Calculated properties

* ScZrRuRh (F-43m): PBEsol+DMFT calculated band-gap energy 0.0 eV
* Al2 Ga1 In1 Sb4 (P-4m2, No. 115): r²SCAN (remark: without LO-TO splitting) top zone-centre optical mode 329 cm^-1
* potassium indium oxide (KInO$_2$) (P6$_3$/mmc), under biaxial strain of +1% in the (11$\bar{2}$0) plane: GGA-PBEsol ε(0) 11
* calcium cadmium tin oxide (CaCdSn$_2$O$_6$) (Imm2): SevenNet-0+D3(BJ) (machine-learned potential) min. optical phonon freq. at Γ (imag. as negative) 46.76 cm^-1